Simulation summary

compound  symmetry  theory  result  lab value
tetragonal strontium aluminum zirconium oxide SrAl₂ZrO₆  No. 123  MACE-MPA-0 (machine-learned potential)  shear modulus (Hill average) 124.4 GPa; Young's modulus (Hill average) 303.9 GPa; elastic constant C11 319.3 GPa; elastic constant C12 131.2 GPa; elastic constant C13 97.27 GPa; elastic constant C33 346.9 GPa  -
CeIrAs  P63/mmc  PET-OMat-S (machine-learned potential)  shear modulus (Hill average) 18.99 GPa; Young's modulus (Hill average) 54.22 GPa; elastic constant C11 198.8 GPa; elastic constant C12 187.0 GPa; elastic constant C13 74.61 GPa; elastic constant C33 136.6 GPa  -
monoclinic Nb₃W₃Co₆Cu intermetallic  No. 8  PET-OMat-S (machine-learned potential)  shear modulus (Hill average) 103.0 GPa; Young's modulus (Hill average) 267.0 GPa; Poisson's ratio (Hill average) 0.297; longitudinal speed of sound in a polycrystal 5.471 km/s; transverse speed of sound in a polycrystal 2.940 km/s; elastic Debye temperature 411.7 K  -
orthorhombic tungsten tantalum oxide WTa₃O₈  No. 47  PET-OMat-S (machine-learned potential)  shear modulus (Hill average) 79.04 GPa; Young's modulus (Hill average) 211.8 GPa; Poisson's ratio (Hill average) 0.340; longitudinal speed of sound in a polycrystal 5.809 km/s; transverse speed of sound in a polycrystal 2.859 km/s; elastic Debye temperature 414.8 K  -
W4MoN5  P-6m2  PET-MAD-S 1.6 (machine-learned potential)  shear modulus (Hill average) 125.5 GPa; Young's modulus (Hill average) 334.4 GPa; elastic constant C11 528.6 GPa; elastic constant C12 203.4 GPa; elastic constant C13 234.1 GPa; elastic constant C33 608.7 GPa  -
tetragonal FeCo₂Pd₂ intermetallic  No. 139  MACE-MPA-0 (machine-learned potential)  shear modulus (Hill average) 52.92 GPa; Young's modulus (Hill average) 142.4 GPa; elastic constant C11 205.2 GPa; elastic constant C12 104.8 GPa; elastic constant C13 146.8 GPa; elastic constant C33 173.2 GPa  -
cubic CsCaCl₃  -  LDA  shear modulus (Hill average) 17.03 GPa; Young's modulus (Hill average) 43.67 GPa; elastic constant C11 75.62 GPa; elastic constant C12 12.22 GPa; elastic constant C44 10.94 GPa  -
tetragonal In₂NAs  No. 115  PBE  shear modulus (Hill average) 25.04 GPa; Young's modulus (Hill average) 67.40 GPa; elastic constant C11 103.0 GPa; elastic constant C12 56.91 GPa; elastic constant C13 60.77 GPa; elastic constant C33 93.19 GPa  -
rhombohedral copper iron zirconium oxide CuFeZr₂O₆  No. 146  MACE-MPA-0 (machine-learned potential)  shear modulus (Hill average) 49.39 GPa; Young's modulus (Hill average) 133.7 GPa; elastic constant C11 263.0 GPa; elastic constant C12 154.1 GPa; elastic constant C13 96.10 GPa; elastic constant C33 190.1 GPa  -
wurtzite AlN  -  PET-OMAD-S (machine-learned potential)  shear modulus (Hill average) 117.0 GPa; Young's modulus (Hill average) 292.1 GPa; elastic constant C11 370.1 GPa; elastic constant C12 130.8 GPa; elastic constant C13 93.82 GPa; elastic constant C33 362.1 GPa  shear modulus 131 GPa, Young's modulus 310 GPa (ceramic, 99.8% purity), C11 410 GPa, C12 140 GPa (wurtzite, 300 K), C13 99 GPa, C33 389 GPa (wurtzite, 298 K)
tetragonal barium zirconium lead oxide Ba₂ZrPbO₆  No. 123  PET-MAD-S 1.6 (machine-learned potential)  shear modulus (Hill average) 86.36 GPa; Young's modulus (Hill average) 213.5 GPa; elastic constant C11 273.4 GPa; elastic constant C12 64.78 GPa; elastic constant C13 66.12 GPa; elastic constant C33 272.8 GPa  -
simple cubic Sb  -  SevenNet-0 (machine-learned potential)  shear modulus (Hill average) 23.89 GPa; Young's modulus (Hill average) 60.99 GPa; elastic constant C11 122.3 GPa; elastic constant C12 7.14 GPa; elastic constant C44 11.99 GPa; Poisson's ratio (Hill average) 0.277  Sb (R-3m): shear modulus 19.61 GPa (polycrystal, 298 K), Young's modulus 77.9 GPa (298 K), Poisson's ratio 0.251